Simulation summary

compound  symmetry  functional  result
Ba<sub>2</sub>PaPuO<sub>6</sub>  P2<sub>1</sub>/c  r2SCAN+U  per-atom electron population of the occupied Pu(6d) states 1.2; VBM-referenced center of mass of the occupied Pu 6d partial DOS -4.39 eV; per-atom electron population of the occupied Pu(5f) states 5.3; VBM-referenced center of mass of the occupied Pu 5f partial DOS -0.44 eV; per-atom electron population of the occupied O(2p) states 4.8; VBM-referenced center of mass of the occupied O 2p partial DOS -3.84 eV
Ba<sub>4</sub>Zn<sub>2</sub>Ga<sub>3</sub>  C2/m  r2SCAN  per-atom electron population of the occupied Ba(5p) states 6.0; DOS-weighted average of E − E<sub>F</sub> over occupied Ba 5p states -14.22 eV; per-atom electron population of the occupied Zn(3d) states 10; DOS-weighted average of E − E<sub>F</sub> over occupied Zn 3d states -7.32 eV; per-atom electron population of the occupied Ga(4s) states 1.5; DOS-weighted average of E − E<sub>F</sub> over occupied Ga 4s states -5.90 eV